Simulation summary

Task: estimate the DFT-HSE06 result for the (Hf_Si–V_N) defect complex in beta-Si3N4 (N site with Si coordination number 3 and average bond distance 1.73 Å, supercell moment 1 μB for charge 0, 0 μB for charge -1).
Answer: transition level above valence band (0/-1) 2.92 eV and transition level below conduction band (0/-1) 2.85 eV